DFT results

| Formula | Case | Functional | Remark | Result |
|---|---|---|---|---|
| hydrogenated amorphous silicon carbonitride (a-SiCN:H, 39 at.% H, Si36N22C28H54 cell) | reaction Si-H + HF → Si-F + H2 of one molecule with one Si-H bond, at one 1.5 Å bond picked for a low product, with the attacked Si bonded to 1 H, 2 N and 1 C, and the leaving H to 1 Si, before the molecule comes | r2SCAN+rVV10 | the glass is a bond-switching model | Bader charge on the attacked Si atom 2.93 e; Bader charge q(H) of the leaving atom -0.69 e |
| methyl-terminated OSG (SiCOH) with Me/Si ≈ 0.67 (Si27C18O45H54 cell) | reaction Si-O + H2O → Si-OH + H-O of one molecule with one Si-O bond, product, one typical site with d(Si–O) = 1.62 Å and ∠Si–O–Si = 150° before reaction, attacked Si bound to 3 O + 1 C, leaving O to 2 Si | r2SCAN+rVV10 | the glass is a bond-switching model | Bader charge on the attacked Si atom 3.15 e; Bader charge q(O) of the leaving atom -1.50 e; net Bader charge on the reacting molecule's O -1.47 e; atoms-in-molecules (AIM) net charge of the transferred hydrogen 0.69 e |
| carbon-doped oxide (SiCOH) with one CH3 for every three Si (amorphous Si30C10O55H30 model) | reaction Si-CH3 + H2O → Si-OH + CH4 of one molecule with one Si-CH3 bond, at one 1.83 Å bond picked as typical, with the attacked Si bonded to O at 1.61, O at 1.63, O at 1.65 and C at 1.83 Å, and the leaving C to 3 H and 1 Si at angles of 110°, 111° and 112° to the bond, with the molecule beside it, before it reacts | r2SCAN+rVV10 | the glass is a bond-switching model | Bader charge on the attacked Si atom 3.14 e; Bader charge q(C) of the leaving atom -0.82 e; net Bader charge on the reacting molecule's O -1.23 e; atoms-in-molecules (AIM) net charge of the transferred hydrogen 0.61 e |
| amorphous hydrogenated silicon carbide (a-SiC:H) containing 42 at.% hydrogen (Si40C44H60 model) | reaction Si-C + HF → Si-F + H-C of one molecule with one Si-C bond, at one 1.89 Å bond picked as typical, with the attacked Si bonded to 4 C, and the leaving C to 2 H and 2 Si at angles of 105°, 107° and 115° to the bond, in the product | r2SCAN+rVV10 | the glass is a bond-switching model | Bader charge on the attacked Si atom 2.86 e; Bader charge q(C) of the leaving atom -0.61 e; net Bader charge on the reacting molecule's F -0.90 e; atoms-in-molecules (AIM) net charge of the transferred hydrogen -0.04 e |
| amorphous SiOCN with 11 at.% H (Si40O40N18C10H14 model) | reaction Si-N + NH3 → Si-NH2 + H-N of one molecule with one Si-N bond, at one 1.73 Å bond picked as typical, with the attacked Si bonded to 2 O, 1 N and 1 C, and the leaving N to 3 Si at angles of 116° and 118° to the bond, in the product | r2SCAN+rVV10 | the glass is a bond-switching model; the attacked bond doesn't fully break | Bader charge on the attacked Si atom 3.07 e; Bader charge q(N) of the leaving atom -2.02 e; net Bader charge on the reacting molecule's N -1.49 e; atoms-in-molecules (AIM) net charge of the transferred hydrogen 0.46 e |
| amorphous SiO2 of low density | reaction Si-O + H2O → Si-OH + H-O of one molecule with one Si-O bond, at one 1.63 Å bond picked for a low transition state, with the attacked Si bonded to 4 O, and the leaving O to 2 Si at an angle of 125° to the bond, in the product | r2SCAN+rVV10 | the glass is a bond-switching model | Bader charge on the attacked Si atom 3.26 e; Bader charge q(O) of the leaving atom -1.45 e; net Bader charge on the reacting molecule's O -1.45 e; atoms-in-molecules (AIM) net charge of the transferred hydrogen 0.64 e |
| non-crystalline SiO2 with 1 mol of OH per 6 mol of Si (simulation cell Si36O75H6) | reaction Si-O + H2O → Si-OH + H-O of one molecule with one Si-O bond, transition state for one 1.63 Å Si–O bond chosen for a low TS energy, attacked Si bonded to 4 O, leaving O bonded to 2 Si with a bond angle of 138° | r2SCAN+rVV10 | the glass is a bond-switching model | Bader charge on the attacked Si atom 3.27 e; Bader charge q(O) of the leaving atom -1.56 e; net Bader charge on the reacting molecule's O -1.38 e; atoms-in-molecules (AIM) net charge of the transferred hydrogen 0.66 e |
| carbon-bridged OSG (SiCOH) with bridging CH2:O = 1:3 (model Si32C16O48H32) | reaction Si-C + HF → Si-F + H-C of one molecule with one Si-C bond, reactant complex at a single typical site: bond length 1.86 Å, Si under attack with 2 O and 2 C neighbors, departing C with 2 H and 2 Si neighbors at 107°, 110° and 115° to the bond | r2SCAN+rVV10 | the glass is a bond-switching model | Bader charge on the attacked Si atom 3.04 e; Bader charge q(C) of the leaving atom -1.44 e; net Bader charge on the reacting molecule's F -0.80 e; atoms-in-molecules (AIM) net charge of the transferred hydrogen 0.74 e |
| a-SiN:H with 20 at.% H (Si44N62H26 model) | reaction Si-H + NH3 → Si-NH2 + H2 of one molecule with one Si-H bond, at one 1.48 Å bond picked for a low transition state, with the attacked Si bonded to H at 1.48, N at 1.72, N at 1.73 and N at 1.75 Å, and the leaving H to 1 Si, at the transition state | r2SCAN+rVV10 | the glass is a bond-switching model; the highest of 2 saddles | Bader charge on the attacked Si atom 3.01 e; Bader charge q(H) of the leaving atom -0.46 e; net Bader charge on the reacting molecule's N -1.48 e; atoms-in-molecules (AIM) net charge of the transferred hydrogen 0.46 e |
| Si22C22O33H66 supercell representing low-k OSG (SiCOH) with one terminal methyl per Si | reaction Si-O + H2O → Si-OH + H-O of one molecule with one Si-O bond, reactant complex at a single typical site: bond length 1.62 Å, Si under attack with 3 O and 1 C neighbors, departing O with 2 Si neighbors and a bond angle of 168° | r2SCAN+rVV10 | the glass is a bond-switching model | Bader charge on the attacked Si atom 3.17 e; Bader charge q(O) of the leaving atom -1.65 e; net Bader charge on the reacting molecule's O -1.27 e; atoms-in-molecules (AIM) net charge of the transferred hydrogen 0.63 e |